Formula & Case & Theory & Remark & net Bader charge of the reacting Pt atom at the TS [e] & net Bader charge of the reacting C atom at the TS [e] & net Bader charge of the reacting H atom at the TS [e] \\
\hline
bare Pt(111) & reaction Hacac → C5H7O2* + H* (by C-H scission, with further changes of bonds; Hacac = acetylacetone (enol)), 1.07 nm² cell & r²SCAN+rVV10 & its electronic state is in doubt & 0.02 & -0.13 & 0.10 \\